## MnK4OF4 in No. 11
r²SCAN results
E_form: -2.68 eV per atom